Crystal, Space group, Case, Functional, "Magnetic ions' share of the states at the poorer edge of the gap by DMFT, taken as 0 if there is no gap or a wide band sets it [%]", Mean lasting moment of the Co atoms by DMFT [μB]
SrCoGe2O6, R-3, "double counting: following, kelvin: 600", PBEsol+DMFT at 600 K, 1, 2.9